Calculations on the reaction O-Co(iPr-amd)* + H2O → O-Co(OH)* + HiPr-amd (co-reactant's ligand exchange; following O-H* + Co(iPr-amd)2 → O-Co(iPr-amd)* + HiPr-amd; the grafted Co is bonded to one O and one OH of the surface; iPr-amd = N,N'-diisopropylacetamidinato) on α-cristobalite SiO2(101) with 4.9 single silanols per nm² (1.63 nm² cell) with rev-vdW-DF2//r²SCAN+rVV10 (remark: not checked against measurements; the reference surface isn't in its lowest form; the reference surface relaxed to a lower form) yield an adsorption energy before reaction (negative if bound) of -0.75 eV, a reaction energy (from the separated reactants to the separated products) of 0.73 eV, a reaction energy (from the separated reactants to the separated products, at the best site found) of 0.45 eV, a reaction energy (from the separated reactants to the adsorbed products, before desorption) of -0.83 eV and a desorption energy of the gaseous product of 1.56 eV.